DFT results

P63/mmc Hf3Al3C5(0001)/Pm-3m ZrIr3(111) by r2SCAN+rVV10 → work of separation (WoS) 4.34 J m-2, shortest interfacial contact distance 2.49 Å, CPD -0.836 eV
Pbcn FeAl3Si2(001) on P63/mmc Ru(10-10), fit 2 by r2SCAN+rVV10 → work of separation (WoS) 5.14 J m-2, shortest interfacial contact distance 2.31 Å, CPD -0.205 eV
P-3m1 MgAl2C2(10-11)/P21/c HfO2(10-1) by r2SCAN+rVV10 → work of separation (WoS) 2.04 J m-2, shortest interfacial contact distance 1.84 Å, interface dipole -0.0836 eV
I4/mmm SrGa4(112)/Im-3m W(100) by r2SCAN+rVV10 → work of separation (WoS) 3.75 J m-2, shortest interfacial contact distance 2.61 Å, CPD -0.611 eV